Simulation summary

GaP, O-on-P substitution neighboring a N-on-P substitution, charge 0, spin 1/2, about Cs symmetry, nucleus: P with 4 Ga at 2.35 to 2.43 Å, 2.43 Å from the atom with the most spin, mean of 2 alike
functional: r²SCAN on HSE06 geometries
remark: the isotropic part lacks core polarization
isotropic hfcc a(³¹P): 149 MHz
anisotropic part of the ³¹P hyperfine tensor, (A∥ − a_iso)/2: 20.7 MHz